Computed values

tetragonal BaTiO3 in P4mm | DFT (PBE) | calculated band gap 1.85 eV; vs observed: band gap = 3.3 eV (perovskite, approximate)
TiHfCN in P4/mmm, +1% biaxial strain in the (001) plane | optB88-vdW | calculated band gap 0.00 eV
niobium dioxide in I4_1/amd, +3% uniaxial strain along [001], other dimensions held | DFT (PBEsol) | calculated band gap 0.00 eV; vs observed: unstrained NbO2 (I41/a): band gap = 0.88 eV
RbNbF3 in Pm-3m, +2.4% uniaxial strain along [110] | DFT (r2SCAN) | calculated band gap 0.00 eV
PbRuPAs in P3m1 | DFT (r2SCAN) | calculated band gap 0.00 eV
TiTaW2Co12 in Amm2, -1.5% biaxial strain in the (001) plane | DFT (PBEsol) | calculated band gap 0.00 eV
TiWO2 in P-6 | DFT (PBE) | calculated band gap 0.00 eV
B2 VFe, on the lattice of VRu | WC | calculated band gap 0.00 eV
MgHg4S5 in I-4m2 | PW91 (remark: doubtful: the gap is so narrow that the bands may be crossed or inverted) | calculated band gap 0.12 eV
ZnTlGaO4 in R3m, at 4.5 GPa | hybrid DFT (HSE06) | calculated band gap 2.04 eV
TaNb5P6 in Imm2, +2.4% biaxial strain in the (010) plane | DFT-LDA | calculated band gap 0.00 eV
TiTaNbC3 in I4mm, +1% uniaxial strain along [110] | DFT (PBEsol) | calculated band gap 0.00 eV